Compound; System; Method; Remark; Result
the gas-phase dissociative electron attachment e⁻ + WCp2H2 → WCp2H⁻ + H; -; CCSD(T)//ωB97X-D3(BJ); "not checked against measurements; some of this molecule's thresholds have a large triples correction"; thermochemical threshold energy at 0 K 2.42 eV
amorphous InGaZnO4 with 6.9 OH per nm²; "band of the O-H stretch of hydrogen-bonded OH bonded to two Zn (the lower in wavenumber of 2 such; one mode per cell) at the reacting site after the step O-MoO2Cl* + H2O → O-MoO2(OH)* + HCl (earlier: MoO2Cl2 binds at O-H and loses Cl as HCl), 1.2 nm² cell"; r2SCAN+rVV10; "not checked against measurements; one small patch, and a learned potential made the glass; the product may have lower forms"; infrared intensity (per cell, field normal to the surface) 3.7 km/mol
reaction Ti(N(CH3)2)3(Cp)* + H* → Ti(N(CH3)2)3* + CpH* on Si/Ti-terminated C54-TiSi2(131) (axes a < b < c); -; harmonic transition-state theory on optB88-vdW//rev-vdW-DF2; "the same calculation in rev-vdW-DF2 missed its lab check on barriers; an adsorbate's ring lies on the surface, and has nearly left its metal; only an estimate, as no saddle converged"; "log10 of the forward rate constant in s⁻¹ (200 °C, per site at unit coverages) 8.3; log10 of the forward rate constant in s⁻¹ (300 °C, per site at unit coverages) 9.0; log10 of the forward rate constant in s⁻¹ (400 °C, per site at unit coverages) 9.5"
chlorine substituting for oxygen in amorphous indium gallium zinc oxide (In:Ga:Zn = 10:1:1); O site with O–In bonds of 2.01, 2.12 and 2.14 Å before defect formation, εF at the CBM, μ = ½E(Cl2) and ½E(O2); r²SCAN; "a learned potential made the glass; not checked against measurements; one site in one model; includes a lasting rearrangement of the glass"; formation energy (charge +1) 0.64 eV
reaction of SiI(CH3)3 with HI to form SiI2(CH3)2 and CH4 in the gas phase; -; r2SCAN-D4//ωB97X-D3(BJ); the same calculation in ωB97M-V missed its lab check on activation energies; activation enthalpy at 298 K (from separated reactants, singlet path) 136.6 kJ/mol
hydroxylated α-Al2O3(1-102) (4.1 terminal OH/nm², 4.1 bridging OH/nm²); band of the O-H stretch of hydrogen-bonded OH bonded to three Al (4 modes per cell) at the reacting site before the step O-H* + HfCl4 → O-HfCl3* + HCl, slab model with a cell area of 1.2 nm²; GGA-PBEsol; such values missed their lab check in r2SCAN+rVV10; harmonic wavenumber (intensity-weighted mean) 2384 cm-1
(100)-oriented orthorhombic Hf0.5Zr0.5O2 on amorphous SiO2; "O atom (bonded to 1 Si at 1.62 Å, 1 Zr at 2.17 Å and 1 Hf at 2.45 Å; 2.9 Å from the defect's centre; 0.2 Å into the amorphous SiO2 from the interface) at an O vacancy with added Cl (charge +1; 0.6 Å into the orthorhombic Hf0.5Zr0.5O2 from the interface) in a stack"; HSE06 ΔSCF; "atoms' shifts narrowly missed their lab check; one small model of the interface; the alloy is an ordered stand-in"; core-level O 1s binding-energy shift (relative to the same atom without the defect) 0.09 eV
clean InP(110); C atom (bonded to O and 2 C, and to P of the surface) of intact adsorbed hexafluoroacetylacetone (enol), adsorbate coverage of 0.68 per nm²; r2SCAN+rVV10; -; "bond length C-O 1.39 Å; shortest bond length C-C 1.49 Å; longest bond length C-C 1.54 Å; bond length C-P (to the surface) 1.97 Å; height above the adsorbate-free surface's top heavy atom 1.4 Å"